First-principles data

## Ba3Ti2SnO9 in Cmmm, -3% biaxial strain in the (001) plane, other dimensions held
PBE results
remark: doubtful
direction-averaged hole mass m_h (harmonic mean): 1.122 m_0
ΔE vs. the undeformed cell: 32.21 meV/atom

## ordered WS₁.₇₅Se₀.₂₅ in P3m1, under an applied pressure of 2 GPa
PBE+D3(BJ) results
direction-averaged hole mass m_h (harmonic mean): 0.719 m_0

## TiSiC₂ in P6₃mc
PBE+SOC results
direction-averaged hole mass m_h (harmonic mean): 0.684 m_0

## ZrSiO₄ (zirconium silicate) in P321, with the lattice vectors of GeSiO₄
r2SCAN results
direction-averaged hole mass m_h (harmonic mean): 3.947 m_0

## Cs₂Te₃ in Cmc2₁, [100]–[010] shear strain: +1.5%
r2SCAN results
direction-averaged hole mass m_h (harmonic mean): 1.279 m_0
ΔE vs. the undeformed cell: 0.238 meV/atom
shear stress τ: 0.108 GPa

## ordered In₀.₅Ga₀.₅AlO₃ in R3
PBEsol results
direction-averaged hole mass m_h (harmonic mean): 1.809 m_0

## InGaZnO₄ (IGZO) in R3m
PBE+D3(BJ) results
direction-averaged hole mass m_h (harmonic mean): 0.973 m_0

## Zn₂As₂O₇ (zinc pyroarsenate) in C2/m
PBE+D3(BJ) results
direction-averaged hole mass m_h (harmonic mean): 1.861 m_0

## CrPS₄ (chromium thiophosphate) in C2/m, -1.5% equibiaxial strain in (001)
LDA results
remark: doubtful
direction-averaged hole mass m_h (harmonic mean): 0.972 m_0

## SrSnTi2O6 in P4/mmm
PBEsol results
remark: doubtful
direction-averaged hole mass m_h (harmonic mean): 0.805 m_0

## GaYN₂ in R3̄m
WC results
direction-averaged hole mass m_h (harmonic mean): 0.683 m_0

## SnTlRbF₆ in P3m1
AM05 results
remark: doubtful
direction-averaged hole mass m_h (harmonic mean): 3.106 m_0

## AlGa₂N₃ in Cm
PBEsol results
direction-averaged hole mass m_h (harmonic mean): 0.521 m_0

## TaScSn₂O₆ in Pmm2
r2SCAN+rVV10 results
direction-averaged hole mass m_h (harmonic mean): 0.494 m_0

## ScGe₂SbTe₅ in P3m1
LDA results
direction-averaged hole mass m_h (harmonic mean): 0.135 m_0

## ZrGeO₄ (zirconium germanate) in Cmmm
PBE results
direction-averaged hole mass m_h (harmonic mean): 1.779 m_0
Hill shear modulus: 102.3 GPa
E_VRH: 261.8 GPa
isotropic Poisson ratio (VRH): 0.280
polycrystalline longitudinal sound velocity: 7.801 km s⁻¹

## CdCu₂SiSe₄ in I4̄, -1.2% equibiaxial strain in (001)
RPBE results
direction-averaged hole mass m_h (harmonic mean): 0.249 m_0

## TiSO₅ in Pnma
LDA results
remark: doubtful
direction-averaged hole mass m_h (harmonic mean): 1.646 m_0

## ordered Mg₀.₂₅Zn₀.₇₅O in P3m1, +0.8% equibiaxial strain in (0001)
GLLB-SC results
direction-averaged hole mass m_h (harmonic mean): 0.923 m_0

## cubic perovskite rubidium lead iodide
PBE+D3 results
direction-averaged hole mass m_h (harmonic mean): 0.122 m_0

## WSO6 in P4mm
PBE results
remark: doubtful
direction-averaged hole mass m_h (harmonic mean): 1.454 m_0

## wurtzite aluminum nitride in P6₃mc
r2SCAN+D3(BJ) results
direction-averaged hole mass m_h (harmonic mean): 0.677 m_0

## H4SnN2F2 in C2/m, +0.75% shear strain between [001] and [010]
rev-vdW-DF2 results
remark: doubtful
direction-averaged hole mass m_h (harmonic mean): 1.027 m_0

## CdZn2Ga2O6 in R3m
PBE results
direction-averaged hole mass m_h (harmonic mean): 0.659 m_0

## HfO2 in Pca21, -1.6% uniaxial strain along [010]
rev-vdW-DF2 results
direction-averaged hole mass m_h (harmonic mean): 1.915 m_0
ΔE vs. the undeformed cell: 2.955 meV/atom
stress along the uniaxial loading direction (positive for tension): -5.173 GPa

## Ga₃In₂AsN₄ in P1, +2.4% uniaxial deformation along [001], cell otherwise fixed
r2SCAN results
direction-averaged hole mass m_h (harmonic mean): 0.249 m_0

## SbTaO₄ in I4̄m2
r2SCAN results
direction-averaged hole mass m_h (harmonic mean): 0.590 m_0

## ordered AlTe₀.₂₅Se₀.₅S₀.₂₅ in P3m1
PBEsol+D3(BJ) results
direction-averaged hole mass m_h (harmonic mean): 0.305 m_0

## InAl2P2As in P3m1, +3.38% shear strain between [1-100] and [11-20]
LAK results
direction-averaged hole mass m_h (harmonic mean): 0.299 m_0
ΔE vs. the undeformed cell: 4.033 meV/atom
shear stress τ: 1.629 GPa

## Cs₄P₃Br₃ in Cm
PBE results
remark: doubtful
direction-averaged hole mass m_h (harmonic mean): 6.293 m_0

## ordered Ga₀.₂Al₀.₈As in R3m
PBEsol results
direction-averaged hole mass m_h (harmonic mean): 0.195 m_0

## KInP2O7 in C2
PBEsol results
remark: doubtful
direction-averaged hole mass m_h (harmonic mean): 4.896 m_0